DFT results

Q: What does HSE06-D3//r2SCAN+rVV10 give for dimethylaluminum chloride on Si(100)(2×1) with one Cl on every dimer atom (coverage 0.85 per nm², reacted: split into AlCH3Cl2 (with Cl from the surface, unbound) and CH3 (on Si), 1 Al-C bond opened) (remark: not checked against measurements; counts from the monomer, though the vapour can be largely dimers; other products may be lower)?
A: The reactive adsorption energy relative to the gas-phase molecule (negative = exothermic) is -1.27 eV.

Task: estimate the rev-vdW-DF2//r2SCAN+rVV10 result for OH adsorbed on α-cristobalite SiO2(101) with 2.4 OSiMe3 and 2.4 OH per nm² (coverage 0.61 per nm², reacted: OH2 (with H from the surface, unbound)) (remark: not checked against measurements; one of several forms of this termination; other products may be lower).
Answer: reactive adsorption energy relative to the gas-phase molecule (negative = exothermic) -1.57 eV